SCAN+rVV10 run on ordered Mg0.5Zn0.5SiP2 [I-4] finished: hole mass (harmonic mean over directions) = 0.335 m_e
DFT (PBEsol) run on CoPS [P2_1/c] (remark: doubtful: the gap is so narrow that the bands may be inverted) finished: hole mass (harmonic mean over directions) = 0.342 m_e
HSE06 hybrid DFT run on chalcopyrite AgGaSe2 finished: hole mass (harmonic mean over directions) = 0.308 m_e
OFR2 run on SnC5Si2 [I-4] finished: hole mass (harmonic mean over directions) = 0.431 m_e
r2SCAN meta-GGA run on Pb4CdTe2S3 [Immm] finished: hole mass (harmonic mean over directions) = 0.171 m_e
DFT (PBEsol) run on ordered Cs0.5K0.5CdP [P-3m1] finished: hole mass (harmonic mean over directions) = 0.084 m_e, shear modulus (Hill average) = 20.79 GPa, Young's modulus (Hill average) = 51.43 GPa, elastic constant C11 = 92.04 GPa, elastic constant C12 = 34.43 GPa
r2SCAN meta-GGA run on SrSnS2 [Pmn2_1] finished: hole mass (harmonic mean over directions) = 0.167 m_e
r2SCAN+SOC run on RbGaP [C2/m] finished: hole mass (harmonic mean over directions) = 0.432 m_e